Computed values

formula	case	method	remark	mean absolute C_Q(⁶⁷Zn) (all sites) [MHz]	magnitude of the ⁶⁷Zn quadrupole coupling constant C_Q averaged over the 17 atoms with 4 O nearest neighbors [MHz]	magnitude of the ⁶⁷Zn quadrupole coupling constant C_Q averaged over the 7 atoms with 5 O nearest neighbors [MHz]
low-density amorphous InGaZnO4 (5.24 g/cm³)	24 Zn atoms, undefected host, quenched structure no. 2	r2SCAN with semicore states	such values missed their lab check; a learned potential made the glass	25.5	26.8	22.4